m-hafnium oxide, defect pair of substitutional Si on the Hf site and substitutional C on the O site (Si(Hf)–C(O)), charge +1, spin 1/2, on the O site with 4 Hf at a mean 2.20 Å, about C1 symmetry, nucleus: O with 3 Hf at 2.06 to 2.16 Å, 2.85 Å from the atom with the most spin by DD-PBE0 on HSE06 geometries (remark: this charge is never the stable one) => isotropic ¹⁷O hyperfine constant A_iso -5.53 MHz, ¹⁷O dipolar hyperfine coupling T (A∥ = a_iso + 2T) -1.58 MHz, C_Q(¹⁷O) 1.04 MHz, spin density integrated over the atom's Voronoi cell 0.011 electrons
α-quartz silica, defect pair of substitutional C on the Si site and substitutional C on the O site (C(Si)–C(O)), charge -1, spin 1/2, about C1 symmetry, nucleus: O with 2 Si at 1.60 to 1.63 Å, 2.84 Å from the atom with the most spin by r²SCAN on HSE06 geometries (remark: this charge is never the stable one; in a test radical the isotropic part was over 25% off the all-electron value) => isotropic ¹⁷O hyperfine constant A_iso -15.9 MHz, ¹⁷O dipolar hyperfine coupling T (A∥ = a_iso + 2T) -4.11 MHz
corundum (alumina), defect pair of a H interstitial and substitutional F on the O site (Hᵢ–F(O)), charge +1, spin 1/2, about C1 symmetry, nucleus: O with 4 Al at 1.87 to 1.97 Å and 1 H at 2.06 Å, 2.06 Å from the atom with the most spin by HSE06 (remark: this charge is never the stable one) => isotropic ¹⁷O hyperfine constant A_iso -35.4 MHz, ¹⁷O dipolar hyperfine coupling T (A∥ = a_iso + 2T) -8.67 MHz, C_Q(¹⁷O) 2.23 MHz, EFG asymmetry parameter η 0.43, spin density integrated over the atom's Voronoi cell 0.047 electrons, atomic s spin population ρ_s (PAW sphere) 0.004 electrons
beta-Si3N4 (space group P63/m), Ge on Si's site next to interstitial O, charge -1, spin 1/2, about C1 symmetry, nucleus: O with 1 Si at 1.76 Å, part of the defect and with the most spin by r²SCAN on HSE06 geometries (remark: this charge is never the stable one; in a test radical the isotropic part was over 25% off the all-electron value) => isotropic ¹⁷O hyperfine constant A_iso -88.0 MHz, ¹⁷O dipolar hyperfine coupling T (A∥ = a_iso + 2T) -116 MHz